Computed values

According to PBEsol, BaLaMn2S5 (P4/mmm) has a DOS within ~0.2 eV of EF of 0.352 states/eV per atom, a spin polarisation of the electronic states near the Fermi level of -3.65 %, a largest atomic spin magnetic moment of 3.694 Bohr magnetons, a MAE (positive for easy axis) of 0.013 meV per atom, a magneto-crystalline anisotropy energy (MAE) per volume (positive values favour an easy axis) of 0.098 MJ/m³ and an orbital magnetic moment μL of the most magnetic species of 0.002 Bohr magnetons.

At the PET-OMAD-S (machine-learned potential) level, InPbSb (P6_3mc) ((0001) biaxial strain, ε = -3%) shows a volume of 29.9 Å³ per atom.

At the RPA@r²SCAN level, PdCu2Al (P4/mmm) shows a ΔHf of -0.42 eV/atom.

According to PBEsol, Pd3Ni3GeSi5 (P4mm) (-1.2% uniaxial strain parallel to [110]) has a calculated band gap of 0.00 eV.

According to HSE06, GaAsAl4N2P4 (Cm) (at the lattice parameters of InGaAl4N2P4) has a calculated band gap of 1.11 eV.

At the MACE-MPA-0 (machine-learned potential) level, Hf2ZrTiO8 (C2/m) (+1% biaxial strain in the (001) plane) shows a volume of 12.4 Å³ per atom.

At the HSE06 level, Ta3VIr2 (Fmm2) shows a calculated band gap of 0.00 eV.

According to vdW-DF-C09, Nb5Te2 (I4/mmm) has a ΔHf of -0.21 eV/atom.

At the rVV10 level, Hf2MnFeIr2Al2 (P-4m2) shows a volume of 15.2 Å³ per atom.

According to HSE06+D3, SiH4 (I-43m) ((111) biaxial strain, ε = -1.6%) has a mass per unit volume of 0.780 g/cm3, a mean distance to the closest neighbouring atom of 1.480 Å, a shortest H–neighbor distance in the first coordination shell of 1.480 Å and a largest H–ligand distance in the first coordination shell of 1.480 Å.

At the HSE06 level, CdH12TeO9 (R3) shows a me* of 1.16 m₀.

At the PBEsol+DMFT level, RuCrAs2 (Pmc2_1) (at the lattice parameters of RuCrP2) shows a largest lasting magnetic moment of any d shell in the paramagnetic regime of 0.625 Bohr magnetons, a largest instantaneous d-electron local moment of 1.983 Bohr magnetons and a quasi-particle mass in units of the bare band mass of 1.533.

At the PET-MAD-S 1.6 (machine-learned potential) level, RbTlF2 (Amm2) shows a ΔHf of -2.37 eV/atom.

At the PBEsol level, HfMnAu6 (C2/m) (+2.4% uniaxial strain along [010]) shows a largest Hf–ligand distance in the first coordination shell of 2.958 Å and a ⟨ε⊥⟩ of -0.971 %.

According to LDA, VPtS3Se (Pm) has a DOS within ~0.2 eV of EF of 0.397 states/eV per atom, a spin polarisation of the electronic states near the Fermi level of 48.08 % and a largest atomic spin magnetic moment of 0.903 Bohr magnetons.

According to PBEsol, Zn4SeSTe2 (Aem2) has an energy relative to the ordered I-4 structure of 0.982 meV per atom.